Calculated properties

MnOs(110) slab in Pm$\bar{3}$m
functional: r²SCAN
surface energy γ: 2.83 J/m²

Fe$_4$AlGe(001) slab in C2/m
functional: r²SCAN
surface energy γ: 1.62 J/m²

Ag2BeSiS4 in I-4, (112) surface
functional: r²SCAN
surface energy γ: 0.56 J/m²

Ca$_3$Rh$_4$Ge$_{13}$(210) slab in Pm$\bar{3}$n
functional: r²SCAN
remark: perhaps lowered by a distortion
surface energy γ: 0.88 J/m²

ZrMn$_4$Ni$_{15}$(110) slab in P4/mmm
functional: r²SCAN
surface energy γ: 2.42 J/m²

Mn$_3$Ir$_5$(111) slab in Cmmm
functional: r²SCAN
surface energy γ: 2.62 J/m²

Co$_2$GeP(111) slab in P2$_1$/c, non-spin-polarized
functional: r²SCAN
surface energy γ: 1.86 J/m²

LaRhHg in Cmcm, (111) surface
functional: r²SCAN
surface energy γ: 0.79 J/m²

suolunite (Ca$_2$Si$_2$O$_5$(OH)$_2$·H$_2$O), (110) surface
functional: r2SCAN+rVV10
surface energy γ: 0.83 J/m²

Ru3PdGa4 in P4/mmm, (104) surface
functional: r²SCAN
surface energy γ: 1.69 J/m²

(HI)(I$_2$) in P2$_1$/c, (30$\bar{2}$) surface
functional: r2SCAN+rVV10
surface energy γ: 0.15 J/m²

Cd2ZnS3 in Imm2, (100) surface
functional: r²SCAN
surface energy γ: 0.46 J/m²